Computed values

Bi2Sb4Se3Te6, sheet | AM05 | ionization energy 5.1 eV